Calculated properties

| Compound | Symmetry | Theory | Result |
|---|---|---|---|
| LaYPd5Ga2 | P4/mmm | r²SCAN | elastic stiffness C11 144 GPa; elastic stiffness C12 89.8 GPa; elastic stiffness C13 98.9 GPa; elastic stiffness C33 162 GPa; elastic stiffness C44 46.0 GPa; elastic stiffness C66 33.3 GPa |
| cobalt chromate | Cmcm | r²SCAN+U | elastic stiffness C44 49.9 GPa; elastic stiffness C55 49.3 GPa; elastic stiffness C66 42.5 GPa |